Computed values

When a rhombohedral Co₂Al₃(10-11) slab (space group R-3m) (d_slab = 4.7 Å) is calculated with PBEsol+DMFT, the largest lasting magnetic moment of any d shell in the paramagnetic regime is 1.349 Bohr magnetons, the maximum instantaneous local moment of a d shell is 1.740 Bohr magnetons and the quasi-particle mass in units of the bare band mass is 3.843.

When orthorhombic YNiGa₂ (space group Cmcm) is calculated with PBEsol+DMFT, the largest lasting magnetic moment of any d shell in the paramagnetic regime is 0.034 Bohr magnetons, the maximum instantaneous local moment of a d shell is 1.010 Bohr magnetons and the quasi-particle mass in units of the bare band mass is 1.073.

When cubic ZrFeCo₄ (space group F-43m) is calculated with PBEsol+DMFT, the largest lasting magnetic moment of any d shell in the paramagnetic regime is 2.629 Bohr magnetons and the maximum instantaneous local moment of a d shell is 2.814 Bohr magnetons.

We ran PBEsol+DMFT on monoclinic Fe₁₂Ir₂AlSn (space group P2/m) and found that its largest lasting magnetic moment of any d shell in the paramagnetic regime is 2.312 Bohr magnetons and its maximum instantaneous local moment of a d shell is 2.624 Bohr magnetons.

When Ni substituting for Ga (site 2 of 2) in beta-Ga2Se3 (space group Cc) (25% Ni) is calculated with PBEsol+DMFT, the largest lasting magnetic moment of any d shell in the paramagnetic regime is 0.310 Bohr magnetons and the maximum instantaneous local moment of a d shell is 1.037 Bohr magnetons.

When trigonal VW₂TaS₈ (space group P3m1) is calculated with PBEsol+DMFT, the largest lasting magnetic moment of any d shell in the paramagnetic regime is 0.581 Bohr magnetons and the maximum instantaneous local moment of a d shell is 1.852 Bohr magnetons.

When a Ta dopant on a Mo site in rhombohedral MoAgCl₆ (space group R-3) (1 out of 4) is calculated with PBEsol+DMFT, the largest lasting magnetic moment of any d shell in the paramagnetic regime is 0.970 Bohr magnetons and the maximum instantaneous local moment of a d shell is 1.881 Bohr magnetons.

We ran PBEsol+DMFT on a Pd dopant on a Pt site (site 3 of 4) in tetragonal Fe₂CoPt₃ (space group P4/mmm) (16.7% Pd doping) and found that its largest lasting magnetic moment of any d shell in the paramagnetic regime is 2.683 Bohr magnetons and its maximum instantaneous local moment of a d shell is 2.878 Bohr magnetons.

When Hf2TiVO8 (space group Pmmm) is calculated with PBEsol+DMFT, the largest lasting magnetic moment of any d shell in the paramagnetic regime is 1.001 Bohr magnetons and the maximum instantaneous local moment of a d shell is 1.526 Bohr magnetons.

We ran PBEsol+DMFT on an Ag dopant on a Fe site in Heusler FeCo₂Ge (space group Fm-3m) (1 out of 8) and found that its largest lasting magnetic moment of any d shell in the paramagnetic regime is 2.594 Bohr magnetons and its maximum instantaneous local moment of a d shell is 2.777 Bohr magnetons.

When a tetragonal ordered W₀.₅Mo₀.₅GeSi(110) slab (space group P4/mmm) (d_slab = 9.2 Å) is calculated with PBEsol+DMFT, the largest lasting magnetic moment of any d shell in the paramagnetic regime is 0.184 Bohr magnetons, the maximum instantaneous local moment of a d shell is 1.785 Bohr magnetons and the quasi-particle mass in units of the bare band mass is 1.061.

We ran PBEsol+DMFT on IrCo2Ni (space group P-6m2) and found that its largest lasting magnetic moment of any d shell in the paramagnetic regime is 0.792 Bohr magnetons, its maximum instantaneous local moment of a d shell is 1.639 Bohr magnetons and its quasi-particle mass in units of the bare band mass is 2.079.

We ran PBEsol+DMFT on a hexagonal Sr₆RhSb₂(10-10) slab (space group P-62m) (d_slab = 7.5 Å) and found that its largest lasting magnetic moment of any d shell in the paramagnetic regime is 0.002 Bohr magnetons, its maximum instantaneous local moment of a d shell is 0.885 Bohr magnetons and its quasi-particle mass in units of the bare band mass is 1.007.

We ran PBEsol+DMFT on a P dopant on a Se site in tetragonal Sr₂Mn₂OSe₂F₂ (space group I4/mmm) (1 out of 8) and found that its largest lasting magnetic moment of any d shell in the paramagnetic regime is 4.762 Bohr magnetons and its maximum instantaneous local moment of a d shell is 4.787 Bohr magnetons.

When a Se dopant on a N site in cubic K₂NiPbN₆O₁₂ (space group Fm-3) (1 out of 12) is calculated with PBEsol+DMFT, the largest lasting magnetic moment of any d shell in the paramagnetic regime is 1.713 Bohr magnetons and the maximum instantaneous local moment of a d shell is 1.811 Bohr magnetons.

When orthorhombic Zn₃V₂O₈ (space group Cmce) is calculated with PBEsol+DMFT, the largest lasting magnetic moment of any d shell in the paramagnetic regime is 0.000 Bohr magnetons and the maximum instantaneous local moment of a d shell is 1.477 Bohr magnetons.

When a neutral Se vacancy defect (next to 3 Ca, 2 Mn and 1 Sn) in monoclinic Ca₂MnSnSe₄ (space group P2/m) (32-atom simulation cell) is calculated with PBEsol+DMFT, the largest lasting magnetic moment of any d shell in the paramagnetic regime is 4.880 Bohr magnetons and the maximum instantaneous local moment of a d shell is 4.893 Bohr magnetons.

We ran PBEsol+DMFT on hexagonal TaRu₃ (space group P6₃/mmc) and found that its largest lasting magnetic moment of any d shell in the paramagnetic regime is 0.134 Bohr magnetons, its maximum instantaneous local moment of a d shell is 1.537 Bohr magnetons and its quasi-particle mass in units of the bare band mass is 1.164.

We ran PBEsol+DMFT on a Cl dopant on a Te site in kotulskite (PdTe) (1 out of 16) and found that its largest lasting magnetic moment of any d shell in the paramagnetic regime is 0.037 Bohr magnetons and its maximum instantaneous local moment of a d shell is 0.761 Bohr magnetons.

When MnPdP (space group P4/nmm) is calculated with PBEsol+DMFT, the largest lasting magnetic moment of any d shell in the paramagnetic regime is 1.717 Bohr magnetons and the maximum instantaneous local moment of a d shell is 2.467 Bohr magnetons.

When a tetragonal Co₄CuGa₅(110) slab (space group P4/mmm) (d_slab = 4.0 Å) is calculated with PBEsol+DMFT, the largest lasting magnetic moment of any d shell in the paramagnetic regime is 0.982 Bohr magnetons, the maximum instantaneous local moment of a d shell is 1.598 Bohr magnetons and the quasi-particle mass in units of the bare band mass is 3.243.

We ran PBEsol+DMFT on monoclinic Hf₂NbSnS₈ (space group P2/m) and found that its largest lasting magnetic moment of any d shell in the paramagnetic regime is 0.251 Bohr magnetons, its maximum instantaneous local moment of a d shell is 1.672 Bohr magnetons and its quasi-particle mass in units of the bare band mass is 1.118.

When alpha″-Fe₈N is calculated with PBEsol+DMFT, the largest lasting magnetic moment of any d shell in the paramagnetic regime is 2.308 Bohr magnetons and the maximum instantaneous local moment of a d shell is 2.633 Bohr magnetons.

We ran PBEsol+DMFT on rhombohedral Mn₂ZnC (space group R3m) and found that its largest lasting magnetic moment of any d shell in the paramagnetic regime is 1.298 Bohr magnetons, its maximum instantaneous local moment of a d shell is 2.280 Bohr magnetons and its quasi-particle mass in units of the bare band mass is 2.764.